{"formula": "Sr2Pd3In", "sg": "R-3m", "case": "on the lattice of Ca2Pd3In", "xc": "HSE", "computed band gap [eV]": 0.00}